Calculated properties

At the optB86b-vdW+U level, MnLi2N2 [P-3m1, no. 164] shows a magnetic moment of 0.60 μB per atom.
According to r²SCAN, a sheet of NiCl2 (+1.2% biaxial strain in its plane) (remark: without LO-TO splitting) has a highest-frequency Γ mode without LO–TO splitting of 283 cm^-1.
At the revPBE level, LaH3 [Fm-3m, no. 225] (+1% [110] uniaxial strain) shows an energy relative to the unstrained structure of 0.221 meV per atom and a uniaxial stress (tension positive) of 0.704 GPa.
According to PBE+D3(BJ), In2SbBi [P4mm, no. 99] (remark: doubtful) has a near-Fermi-level density of states (DOS, window half-width ≈ 0.4 eV) of 0.280 states/eV per atom.
According to PET-OMat-S+D3(BJ) (machine-learned potential), In3GaSe4 [P3m1] (-1.2% uniaxial strain along [1-100]) has an average volume per atom of 28.0 A^3/atom.
According to GGA-PBEsol, AlGa3In2Sb6 [Pmm2, no. 25] has a distance from In to its farthest first-shell neighbor of 2.802 angstrom.
At the r²SCAN level, Sn3Sr2BaO9 [P4/mmm, no. 123] shows a formation enthalpy of -2.49 eV atom⁻¹.
According to r²SCAN, IrVSi2 [Pmc21, no. 26] (biaxially strained by -3% in the (001) plane) has a unit-cell parameter a of 3.769 angstrom, a b of 4.403 angstrom, a c of 6.322 angstrom, a crystal density of 9.474 g cm⁻³, an average nearest-neighbor distance of 2.304 angstrom and a shortest Si–neighbor distance in the first coordination shell of 2.294 angstrom.